Computed values

According to HSE06-D3(BJ)//r²SCAN+rVV10, the reaction Cl* + H* → HCl(g) (recombinative desorption) at the two atoms of one dimer (Ge-Cl and Ge-H) on otherwise clean silicon (001)-(2×1) surface (2.36 nm² surface cell) (remark: not checked against measurements) has a net reaction energy to the desorbed, separated products of 1.93 eV, an energy change of reaction up to the adsorbed products of 1.57 eV and an energy required to desorb the gaseous product of 0.36 eV. At the r²SCAN+rVV10//rev-vdW-DF2 level, Mo(CH₂CHCH₂)(CO)₂(ads) → Mo(CO)₂(ads) + CH₂CHCH₂(ads) on Mo(110) (remark: this method puts whole depositions too far uphill) shows a ΔE_r (each adsorbed species calculated separately) of -0.18 eV. According to r²SCAN+rVV10//rev-vdW-DF2, the surface dissociation step Al(C₂H₅)₂Cl* + * → Al(C₂H₅)₂* + Cl* on Al/Ni-terminated NiAl(110) (remark: this method puts whole depositions too far uphill) has a ΔE_r (each adsorbed species calculated separately) of 0.05 eV. According to optB88-vdW//rev-vdW-DF2, RuO₂(a) → RuO(a) + O(a) on the Ru(0001) surface with a preadsorbed nitrogen density of 5.9 atoms/nm² (surface cell area 1.02 nm²) (remark: this method puts whole depositions too far uphill) has a ΔE_r (each adsorbed species calculated separately) of -0.41 eV. At the r²SCAN+rVV10 level, the reaction C3H9OSi* + H* → C3H10OSi at a full inhibitor layer of hexamethyldisilazane (bound by SiMe3(NHSiMe3) + H* → SiC3H9* + SiC3H11N; 2.8 per nm²) on a-SiO₂ slab with 4.1 surface OH per nm² (1.45 nm² supercell) (remark: this method missed its lab check on layers' densities and losses; one patch of a glass that a learned potential made; the slab has a lower form) shows a ΔE_r (products adsorbed on the surface) of 1.48 eV, a ΔE_r (gaseous product desorbed) of 2.16 eV and an energy of desorption of the volatile product of 0.68 eV. According to optB88-vdW//rev-vdW-DF2, the reaction Ti(N(CH3)2)2* → Ti(N(CH3)2)* + N(CH3)2* on N/Ti-terminated TiN(100) (remark: this method puts whole depositions too far uphill) has a ΔE_r (each adsorbed species calculated separately) of 1.69 eV. According to RPBE//r²SCAN+rVV10, the reaction SiH3CH3(g) → SiH2CH3* + H* (dissociative adsorption) at neighbouring atoms of two dimers in one row (bare Si and bare Si) on clean Si(001)-2×1 (2.36 nm² cell) (remark: not checked against measurements; a state with two lone dangling bonds may have a lower, spin-polarized form) has a reaction energy ΔE, separated reactants → product of -1.37 eV. At the r²SCAN+rVV10//rev-vdW-DF2 level, CH₂NH* decomposition to CH₂* + NH* on an Si-terminated MnP-type RhSi(011) slab with axes labelled so that b < a < c (remark: not checked against measurements) shows a ΔE_r (each adsorbed species calculated separately) of 0.64 eV. According to rev-vdW-DF2, the reaction Ir(MeCp)(cod)* + O* → Ir(cod)* + cyclo[C(CH3)(O)CHCHCHCH]* on Ir(111) (cod: 1,5-cyclooctadiene) (remark: this method puts whole depositions too far uphill) has a ΔE_r (each adsorbed species calculated separately) of -2.44 eV. According to r²SCAN+rVV10//rev-vdW-DF2, the elementary step CH₃C(N)NC(CH₂)CH₂O* + O* → CH₃C(N)NC(CH₂)CHO* + OH* on Cu(111) (remark: not checked against measurements) has a ΔE_r (each adsorbed species calculated separately) of -0.20 eV. At the r²SCAN+rVV10 level, the reaction Ge-O + H2 → Ge-H + H-O of one molecule with one Ge-O bond in GeO₂ glass (at a typical Ge–O–Ge linkage of 126°, breaking bond 1.76 Å, target Ge bonded to 4 O, leaving O to 2 Ge) (remark: this method missed its lab check on reaction energies; a learned potential made the glass; reducing the cations instead may be far more favourable) shows a product-state energy with the free molecule plus empty glass as the zero of energy (negative = more stable) of 0.48 eV. At the rev-vdW-DF2//r²SCAN+rVV10 level, the reaction GeH4 → GeH3* + H* (dissociative adsorption) on clean Rh(111) (0.99 nm² surface cell) (remark: not checked against measurements; its electronic state is in doubt; other bonds change too; r2SCAN+rVV10's magnetism here may be an artefact) shows a reaction energy ΔE, separated reactants → product of -3.55 eV. According to r²SCAN+rVV10, the reaction RuO4 → RuO4* (in which the surface's Si-N bond parts) at a full inhibitor layer of HCOOH (bound by HCOOH + NH2* → CHO2* + NH3; 4.3 per nm²), less one molecule per cell, on amorphous Si₃N₄ with 4.3 NH₂ and 4.3 NH per 100 Å² of surface (1.16 nm² supercell) (remark: not checked against measurements; its edge-sharing tetrahedra may be unusually reactive; one patch of a glass that a learned potential made; other bonds change too; the slab has a lower form) has a reaction energy before product desorption, relative to the separated reactants of 0.30 eV. According to r²SCAN+rVV10, the etch step HF(g) → F (on 1 Ti) + H (on 1 O) (HF splitting its H-F bond, starting over Ti and O) on pristine (001) facet of anatase TiO₂ (1.28 nm² surface cell) (remark: not checked against measurements) has a ΔE_rxn (separated reactants → product) of -2.65 eV. According to rev-vdW-DF2//r²SCAN+rVV10, the reaction O-H* + PH3 → O-PH2* + H2 on amorphous Si₂N₂O functionalized with NH₂ at 1.7/nm², OH at 3.4/nm² and NH at 3.4/nm² (1.18 nm² supercell) (remark: not checked against measurements; its edge-sharing tetrahedra may be unusually reactive; one patch of a glass that a learned potential made; the gaseous product is hardly bound there; the slab has a lower form) has a reaction energy before product desorption, relative to the separated reactants of 0.26 eV. According to r²SCAN+rVV10//rev-vdW-DF2, the reaction of an adsorbed chlorine atom with NH₃* to produce surface-bound NH₂ and HCl species on the Si-terminated C49-TiSi₂(021) facet (unit cell with a < c < b) (remark: not checked against measurements) has a ΔE_r (each adsorbed species calculated separately) of 0.65 eV. At the RPBE//rev-vdW-DF2 level, the reaction CHOH* → COH* + H* on Si-terminated tetragonal MoSi2(112) (remark: not checked against measurements; the surface itself rearranges) shows a ΔE_r (each adsorbed species calculated separately) of 0.00 eV. At the r²SCAN+rVV10//rev-vdW-DF2 level, the reaction Al(Me-amd)* → Al* + Me-amd* on Al-terminated RuAl(100) (Me-amd: N,N'-dimethylacetamidinate) (remark: this method puts whole depositions too far uphill) shows a ΔE_r (each adsorbed species calculated separately) of -0.23 eV. According to RPBE//rev-vdW-DF2, OH* dissociation to H* and O* on the W(110) surface (remark: not checked against measurements) has a ΔE_r (each adsorbed species calculated separately) of -1.29 eV. At the RPBE//rev-vdW-DF2 level, the reaction CH3CCHC* → CH3C* + CHC* on Ni/Si-terminated NiSi(111) (remark: not checked against measurements) shows a ΔE_r (each adsorbed species calculated separately) of 0.87 eV. According to HSE06-D3(BJ)//r²SCAN+rVV10, the reaction Sn (second layer) + Si (top layer) → Sn (top layer) + Si (second layer) (direct exchange between the top two layers; the two bonded atoms swap places directly, with no adatom or vacancy to help) on H-covered Si(001)-2×1 (2.36 nm² surface cell) (remark: not checked against measurements) has a reaction energy, E(products) − E(reactants) of 0.05 eV. According to rev-vdW-DF2, the reaction Ta(CH3O)5* + H* → Ta(CH3O)4* + CH3OH* on Al-terminated Al3Ta(110) (remark: this method puts whole depositions too far uphill) has a ΔE_r (each adsorbed species calculated separately) of 0.65 eV.